Calculated properties

[PBEsol+D3(BJ)] Hg3Zn12S3As2Se10 (space group Cm, no. 8), middle pair (remark: doubtful: it includes the strain energy of another functional's geometry): interaction energy of the pair (negative for attraction) = 0.130 eV
[r2SCAN+rVV10] Mg3Pd12Al (space group P4/mmm), neutral Mg-on-Pd antisite (site 5 of 5), 32-atom cell, from the pure elements: defect formation energy = -0.97 eV
[DFT-LDA] Tl2ZrBr6 (space group C2/m, no. 12), substitutional cadmium impurity at the thallium site, 1 in 8: net spin moment of the cell = 1 μB, largest spin moment on one atom = 0.624 μB
[DSH] CsF2 (space group I4/mmm, no. 139): calculated widest gap near the Fermi level = 7.610 eV, calculated gap between filled and empty levels = 7.610 eV
[DFT (PBEsol)] Ra2LuMoO6 (110) surface (space group Fm-3m, no. 225), 5.9 Å film: work function = 3.16 eV
[DFT (r2SCAN)] Mg2Hg2Se3S (space group Pm, no. 6): shear modulus (Hill average) = 15.96 GPa, Young's modulus (Hill average) = 43.42 GPa, energy of mixing from MgHgSe2 and MgHgS2 in the Pmn21 structure = 14.60 meV/atom, Poisson's ratio (Hill average) = 0.360, longitudinal speed of sound in a polycrystal = 3.627 km/s, transverse speed of sound in a polycrystal = 1.698 km/s
[DFT (PBEsol)] GaAlBAs3 (010) surface (space group Cm, no. 8), 5.6 Å film: surface energy = 0.83 J/m2
[PET-OMat-S (machine-learned potential)] LiRhS2 (space group P-3m1): shear modulus (Hill average) = 39.63 GPa, Young's modulus (Hill average) = 101.0 GPa, elastic constant C11 = 163.2 GPa, elastic constant C12 = 51.27 GPa, elastic constant C13 = 41.26 GPa, elastic constant C33 = 97.76 GPa
[hybrid DFT (HSE06)] Mg2Ir3Sb (10-10) surface (space group P-3m1, no. 164), 7.7 Å film: calculated band gap = 0.00 eV
[DFT (r2SCAN)] LaPtAu3 (space group Imm2, no. 44): energy of formation = -0.63 eV/atom
[r2SCAN+SOC] Ga6PAs5 (space group C2), (100) surface, 11.9 Å film (remark: doubtful: it includes the strain energy of another functional's geometry): surface energy = 0.72 J/m2
[DFT (r2SCAN)] Au5Zn4Ge (110) surface (space group P4/mmm, no. 123), 4.5 Å film: work function = 4.64 eV